Computed values

rock-salt AlN co-doped with 25 at.% Be and 25 at.% Sn (cation basis), stress-free, one quasi-random Al24Be12Sn12N48 cell; LDA (remark: the same calculation in HSE06 missed its lab check); calculated energy band gap (counting any defect levels): 2.27 eV
0.25 ML O(hcp)/Ru(0001)-(2×2), C atom (in C8H20N2Si; bonded to 3 C and N; C-C 1.52 to 1.53 Å, C-N 1.52 Å) of reacted SiH2(NHtBu)2 (split into C8H20N2Si (on O and Ru) and 2 × H (on Ru)), coverage 0.57 per nm²; RPBE ΔSCF on r2SCAN+rVV10 geometries (remark: not checked against measurements; other products may be lower); core-level C 1s binding-energy shift (relative to C bonded to N and 3 C in gaseous SiH2(NHtBu)2, after adding the adsorbate-free surface's work function): -0.39 eV
near-interface V_O, a-Al<sub>2</sub>O<sub>3</sub> on bixbyite In<sub>2</sub>O<sub>3</sub>(001), 7.2 Å into the bixbyite In2O3 from interface 2, at a site bonded to 4 In; HISS (remark: one site in one model; shallow levels aren't counted); lowest-energy charge state when the Fermi level lies at the valence band edge of bixbyite In<sub>2</sub>O<sub>3</sub>: 2 e; equilibrium charge state (E<sub>F</sub> at the CBM of bixbyite-type In<sub>2</sub>O<sub>3</sub>): 0.00 e
GaP, silicon–silicon defect pair (Si<sub>Ga</sub>–Si<sub>Ga</sub>), in its lowest form at each charge; HSE06 (remark: the pair may not be bound; not checked against measurements); Fermi level above E<sub>V</sub> at which the stable charge state changes between +2 and +1, for a hydrostatic volume change of -1.5%: 1.703 eV; Fermi level above E<sub>V</sub> at which the stable charge state changes between +2 and +1, for a hydrostatic volume change of +1.5%: 1.720 eV; charge transition level ε(+2/+1) relative to the VBM at -2% biaxial strain in the (001) plane, most favorable defect orientation: 1.535 eV; charge transition level ε(+2/+1) relative to the VBM at +2% biaxial strain in the (001) plane, most favorable defect orientation: 1.431 eV; thermodynamic transition level (+2/+1) relative to the valence band maximum, uniaxial stress along [110] giving -1% strain, energetically preferred orientation: 1.629 eV; thermodynamic transition level (+2/+1) relative to the valence band maximum, uniaxial stress along [110] giving +1% strain, energetically preferred orientation: 1.578 eV
cubic Y<sub>2</sub>O<sub>3</sub> [Ia-3], calcium–zirconium defect pair (Ca<sub>Y</sub>–Zr<sub>Y</sub>), in its lowest form at each charge; HSE06 (remark: the supercell may bias an open shell's anisotropy; not checked against measurements); ΔE<sub>f</sub> (q = +1, E<sub>F</sub> = E<sub>VBM</sub>) at a hydrostatic volume change ΔV/V<sub>0</sub> = -1.5%: -57 meV; ΔE<sub>f</sub> (q = +1, E<sub>F</sub> = E<sub>VBM</sub>) at a hydrostatic volume change ΔV/V<sub>0</sub> = +1.5%: 51 meV; E<sub>f</sub>(ε) − E<sub>f</sub>(0) for charge state q = +1 with E<sub>F</sub> at the VBM, biaxial strain ε = -2% in the (001) plane, most favorable orientation: -98 meV; E<sub>f</sub>(ε) − E<sub>f</sub>(0) for charge state q = +1 with E<sub>F</sub> at the VBM, biaxial strain ε = +2% in the (001) plane, most favorable orientation: 46 meV; E<sub>form</sub>(ε = -1%) − E<sub>form</sub>(ε = 0), uniaxial σ ∥ [110], q = +1, E<sub>F</sub> = E<sub>V</sub>, lowest-energy orientation: -39 meV; E<sub>form</sub>(ε = +1%) − E<sub>form</sub>(ε = 0), uniaxial σ ∥ [110], q = +1, E<sub>F</sub> = E<sub>V</sub>, lowest-energy orientation: 3 meV
F⁻-mediated splitting of Al(OH)F(H<sub>2</sub>O)-NHAl(OH)<sub>2</sub>(H<sub>2</sub>O) (AlN model cluster) at its Al–N bond under aqueous conditions, 3 further explicit waters, etchant at 1 mol/L, a path on which the metal first binds the new group; PBE0-D3(BJ)/SMD//B3LYP-D4 (remark: this method missed its lab check; the metal has fewer neighbors than in many solids, so may react far more easily than its film; the metal may hold too few waters; ωB97M-V's barriers on metals are below measured ones; forms with a further bridge, which can be much lower, were left out); maximum Gibbs energy rise from the reactants or any minimum to a later transition state at 25 °C: 41.3 kJ mol⁻¹; log10 of the pseudo-first-order Eyring rate constant per bond in s⁻¹ at 25 °C and 1 mol/L etchant: 5.6
surface decomposition of CH<sub>3</sub>NH* to CH<sub>3</sub>N* + H* on the Al termination of NiAl(100); rev-vdW-DF2 (remark: not checked against measurements); reaction energy relative to isolated adsorbed species, without coadsorbate interactions: 0.26 eV
cubic Ge [Fd-3m], Ti dopant on the Ge lattice site at the Shockley partial with 90° between its line and Burgers vector, Burgers vector 1/6⟨112⟩, line along ⟨110⟩, glide plane (111), core structure: glide set, with the double-period reconstruction, one defect per 16.1 Å of line; r²SCAN; distance between Ti and its closest neighboring atom at the core, charge -1: 2.43 Å; Löwdin Q(Ti), core site, charge state -1: 0.81 e; local magnetic moment of Ti at the dislocation core, charge state -1 (Hirshfeld partitioning): 0.69 μB; distance of the lowest-energy site from the dislocation core centre, charge state -1: 0.2 Å; excess Voronoi volume of its most stable site in the clean dislocation core, for charge state -1: 2.6 %